Calculated properties

At the SevenNet-0 (machine-learned potential) level, Mg2HfTiO6 [R3] (+1.5% uniaxial strain along [0001]) shows a volume per atom of 11.2 Å³ per atom.
At the WC level, ScRuNiSn [F4̄3m, No. 216] shows a volume per atom of 15.5 Å³ per atom.
According to HISS, LiCuGa2Se4 [I-4] (-0.75% uniaxial strain along [110]) has a computed bandgap of 2.59 eV.
At the r²SCAN+D3(BJ)-ATM+SOC level, MgTiCu₂Ga₂ [P3̄m1, No. 164] shows a ΔH_f of -0.33 eV per atom.
According to r2SCAN, TlSeS [P2₁/c, No. 14] (remark: without LO-TO splitting) has a highest Γ-point phonon frequency of 315 cm^-1.
According to G0W0+BSE, Sr₃Ga₃Ge₂SbO₁₄ [P321, No. 150] (biaxially strained by +3% in the (0001) plane) has a refractive index n at 589 nm with electron-hole interaction of 1.850.
At the PBEsol level, HfZrO4 [P-4m2] shows a volume per atom of 10.9 Å³ per atom.
According to r2SCAN, MoSi2-type Au₂Al (biaxially strained by -1% in the (001) plane) has a computed bandgap of 0.00 eV. As measured, unstrained Au2Al (phase not stated) has a band gap of 0 eV (metallic, no gap).
At the MACE-MPA-0 (machine-learned potential) level, KGaH [R3̄m, No. 166] shows a c44 of 12.28 GPa, a Hill-averaged Poisson ratio of 0.247, a longitudinal sound speed in the polycrystalline material of 3.623 km s⁻¹, a transverse sound velocity v_t of the polycrystalline aggregate of 2.100 km s⁻¹ and a Debye temperature from elastic constants of 248.4 K.
At the SevenNet-l3i5 (machine-learned potential) level, AgNi₂AlO₄ [I4̄2m, No. 121] (+2.4% biaxial strain parallel to (110), zero out-of-plane strain) shows a lowest ω_opt(Γ) (< 0 if imaginary) of 46.68 cm^-1.
According to PBEsol, CaMgCu [P4/nmm] (remark: without LO-TO splitting) has a highest Γ-point phonon frequency of 289 cm^-1.
According to r2SCAN, YLuV2Se8 [I-4] (-0.75% biaxial strain in the (001) plane) has a lattice strain Δd/d_0 of the (001) planes of 0.930 %.
According to r2SCAN, Mg₂CdO₃ [P3̄m1, No. 164] (biaxially strained by +0.8% in the (101̄0) plane) (remark: doubtful) has a phonon thermal conductivity along the c-axis at 300 K of 7.344 W m-1 K-1.
According to r2SCAN, LaCuC₂ [Cmcm, No. 63] has a ΔH_f of -0.07 eV per atom.
At the PET-MAD-S 1.6 (machine-learned potential) level, Cd₃SnS₂Te₂ [P3m1, No. 156] (under 6 GPa) shows a lowest ω_opt(Γ) (< 0 if imaginary) of -34.18 cm^-1.
At the r²SCAN+rVV10 level, MoNbAl2 [P4/mmm] (on the lattice of TiNbAl2) shows an out-of-plane (c-axis) ρλ product of 9.944 10⁻¹⁶ Ω m².